Within HSE06 hybrid DFT, triclinic C4H4BrCu3N6 [No. 2] is found to have a calculated band gap of 3.5 eV.